CsAg(NO3)2 [C2/m] was studied in DFT-HSE06, where its computed minimum direct band gap equals 4.50 eV and its computed Eg^SOC equals 4.47 eV.
Within DFT-HSE06, Cs2CaMnF6 [Fm-3m] is found to have a computed minimum direct band gap of 6.13 eV.
C20H8F12N2O8Ru2 [P-1] was studied in DFT-HSE06, where its computed minimum direct band gap equals 1.72 eV.
Within DFT-HSE06, Sr4HgSn2 [R-3m] is found to have a computed minimum direct band gap of 0.99 eV, a computed Eg^SOC of 0.28 eV and a computed minimum direct band gap with spin-orbit coupling of 0.64 eV.